Computed values

Calculations on the potassium lithium cadmium chloride K2LiCdCl5 in Cmc21 with r2SCAN+rVV10 yield a root-mean-square displacement of K along one axis at 298 K of 0.168 Å, a root-mean-square displacement of Li along one axis at 298 K of 0.180 Å, a root-mean-square displacement of Cd along one axis at 298 K of 0.141 Å and a root-mean-square displacement of Cl along one axis at 298 K of 0.151 Å.
With DFT-r2SCAN, we obtain for the zinc arsenide ZnAs in Pbca a root-mean-square displacement of Zn along one axis at 298 K of 0.111 Å and a root-mean-square displacement of As along one axis at 298 K of 0.087 Å.
With r2SCAN+rVV10, we obtain for the cesium gallium sulfide CsGa3S5 in P21/c a root-mean-square displacement of Cs along one axis at 298 K of 0.159 Å, a root-mean-square displacement of Ga along one axis at 298 K of 0.110 Å and a root-mean-square displacement of S along one axis at 298 K of 0.121 Å.
Calculations on the barium titanium fluoride BaTi2F10 in C2/c with DFT-r2SCAN yield a root-mean-square displacement of Ba along one axis at 298 K of 0.102 Å, a root-mean-square displacement of Ti along one axis at 298 K of 0.090 Å and a root-mean-square displacement of F along one axis at 298 K of 0.133 Å.
With DFT-r2SCAN, we obtain for Ca2LaNbO6 in R3 a root-mean-square displacement of Ca along one axis at 298 K of 0.087 Å, a root-mean-square displacement of La along one axis at 298 K of 0.086 Å, a root-mean-square displacement of Nb along one axis at 298 K of 0.068 Å and a root-mean-square displacement of O along one axis at 298 K of 0.095 Å.
Calculations on the yttrium oxide YO2 in P-1 with DFT-r2SCAN yield a root-mean-square displacement of Y along one axis at 298 K of 0.069 Å and a root-mean-square displacement of O along one axis at 298 K of 0.096 Å.
Calculations on BaZn(SO4)2 in P-3 with DFT-r2SCAN yield a root-mean-square displacement of Ba along one axis at 298 K of 0.095 Å, a root-mean-square displacement of Zn along one axis at 298 K of 0.091 Å, a root-mean-square displacement of S along one axis at 298 K of 0.081 Å and a root-mean-square displacement of O along one axis at 298 K of 0.109 Å.
Calculations on the calcium nickel titanium oxide Ca3NiTiO6 in R-3c with r2SCAN+U yield a root-mean-square displacement of Ca along one axis at 298 K of 0.078 Å, a root-mean-square displacement of Ni along one axis at 298 K of 0.086 Å, a root-mean-square displacement of Ti along one axis at 298 K of 0.067 Å and a root-mean-square displacement of O along one axis at 298 K of 0.086 Å.
With r2SCAN+rVV10, we obtain for the barium strontium gold antimonide BaSrAuSb in F-43m a root-mean-square displacement of Ba along one axis at 298 K of 0.115 Å, a root-mean-square displacement of Sr along one axis at 298 K of 0.123 Å, a root-mean-square displacement of Au along one axis at 298 K of 0.180 Å and a root-mean-square displacement of Sb along one axis at 298 K of 0.111 Å.
With DFT-r2SCAN, we obtain for Ba3Sn2 intermetallic in P43212 a root-mean-square displacement of Ba along one axis at 298 K of 0.130 Å and a root-mean-square displacement of Sn along one axis at 298 K of 0.116 Å.
Calculations on Sr2CrN3 in P-1 with DFT-r2SCAN yield a root-mean-square displacement of Sr along one axis at 298 K of 0.085 Å, a root-mean-square displacement of Cr along one axis at 298 K of 0.064 Å and a root-mean-square displacement of N along one axis at 298 K of 0.091 Å.
With r2SCAN+rVV10, we obtain for RbMgI3 in Pnma a root-mean-square displacement of Rb along one axis at 298 K of 0.169 Å, a root-mean-square displacement of Mg along one axis at 298 K of 0.148 Å and a root-mean-square displacement of I along one axis at 298 K of 0.142 Å.
Calculations on the barium magnesium manganese telluride BaMgMnTe3 in Cmcm with r2SCAN+rVV10 yield a root-mean-square displacement of Ba along one axis at 298 K of 0.127 Å, a root-mean-square displacement of Mg along one axis at 298 K of 0.140 Å, a root-mean-square displacement of Mn along one axis at 298 K of 0.121 Å and a root-mean-square displacement of Te along one axis at 298 K of 0.116 Å.
With DFT-r2SCAN, we obtain for Pt2Al in Pnma a root-mean-square displacement of Pt along one axis at 298 K of 0.073 Å and a root-mean-square displacement of Al along one axis at 298 K of 0.082 Å.
Calculations on ordered In0.5Al0.5N in Pna21 with DFT-r2SCAN yield a root-mean-square displacement of In along one axis at 298 K of 0.065 Å, a root-mean-square displacement of Al along one axis at 298 K of 0.060 Å and a root-mean-square displacement of N along one axis at 298 K of 0.066 Å.
Calculations on BiPtSbO6 in P-31c with DFT-r2SCAN yield a root-mean-square displacement of Bi along one axis at 298 K of 0.075 Å, a root-mean-square displacement of Pt along one axis at 298 K of 0.058 Å, a root-mean-square displacement of Sb along one axis at 298 K of 0.062 Å and a root-mean-square displacement of O along one axis at 298 K of 0.085 Å.
With r2SCAN+rVV10, we obtain for K2PtAs2 in Cmcm a root-mean-square displacement of K along one axis at 298 K of 0.158 Å, a root-mean-square displacement of Pt along one axis at 298 K of 0.143 Å and a root-mean-square displacement of As along one axis at 298 K of 0.133 Å.
Calculations on Zr5AgSb3 in P63/mcm with DFT-r2SCAN yield a root-mean-square displacement of Zr along one axis at 298 K of 0.074 Å, a root-mean-square displacement of Ag along one axis at 298 K of 0.084 Å and a root-mean-square displacement of Sb along one axis at 298 K of 0.073 Å.
With r2SCAN+rVV10, we obtain for the zinc tin telluride Zn2SnTe4 in P-42m a root-mean-square displacement of Zn along one axis at 298 K of 0.129 Å, a root-mean-square displacement of Sn along one axis at 298 K of 0.111 Å and a root-mean-square displacement of Te along one axis at 298 K of 0.116 Å.
With r2SCAN+U, we obtain for Co4B6O13 in I-43m a root-mean-square displacement of Co along one axis at 298 K of 0.066 Å, a root-mean-square displacement of B along one axis at 298 K of 0.060 Å and a root-mean-square displacement of O along one axis at 298 K of 0.067 Å.
With DFT-r2SCAN, we obtain for MgZrN2 in Pnma a root-mean-square displacement of Mg along one axis at 298 K of 0.073 Å, a root-mean-square displacement of Zr along one axis at 298 K of 0.059 Å and a root-mean-square displacement of N along one axis at 298 K of 0.070 Å.
Calculations on Sm2O2S in P-3m1 with DFT-r2SCAN yield a root-mean-square displacement of Sm along one axis at 298 K of 0.064 Å, a root-mean-square displacement of O along one axis at 298 K of 0.076 Å and a root-mean-square displacement of S along one axis at 298 K of 0.076 Å.
Calculations on the bismuth manganese oxide BiMnO3 in Pnma with r2SCAN+U yield a root-mean-square displacement of Bi along one axis at 298 K of 0.087 Å, a root-mean-square displacement of Mn along one axis at 298 K of 0.068 Å and a root-mean-square displacement of O along one axis at 298 K of 0.094 Å.
Calculations on the iron indium aluminum oxide FeIn2AlO6 in R3 with r2SCAN+U yield a root-mean-square displacement of Fe along one axis at 298 K of 0.063 Å, a root-mean-square displacement of In along one axis at 298 K of 0.062 Å, a root-mean-square displacement of Al along one axis at 298 K of 0.062 Å and a root-mean-square displacement of O along one axis at 298 K of 0.070 Å.